DFT results

Formula  Symmetry  Case  Functional  Remark  Result
CaAl2ZrO6  P4/mmm  with the lattice vectors of SrAl2ZrO6  AM05  -  hole effective mass (harmonic mean over directions) 0.782 m0
SrWO4 (strontium tungstate)  P2/c  -  mBEEF  -  hole effective mass (harmonic mean over directions) 1.971 m0
LaYO2Te  I4mm  -2.4% isotropic strain within the (001) plane  r2SCAN  -  hole effective mass (harmonic mean over directions) 0.469 m0; E_strain 14.68 meV/atom; average in-plane stress (tensile positive) -4.874 GPa
Ga2B3N5  Cm  -0.75% biaxial strain in the (010) plane  PBEsol  doubtful  hole effective mass (harmonic mean over directions) 0.650 m0
ordered GeTe0.5S1.5  C2  +0.5% axial strain in the [010] direction  TASK  doubtful  hole effective mass (harmonic mean over directions) 1.505 m0
ordered Mg0.5Cd0.5S  P3m1  -  PBEsol+D3(BJ)  -  hole effective mass (harmonic mean over directions) 0.493 m0
Mg4ZnCdSe6  C2  -  r2SCAN  -  hole effective mass (harmonic mean over directions) 0.438 m0; median ħω of optical transitions 5.624 eV
CaK2Se2  P-3m1  -  PBEsol  doubtful  hole effective mass (harmonic mean over directions) 2.316 m0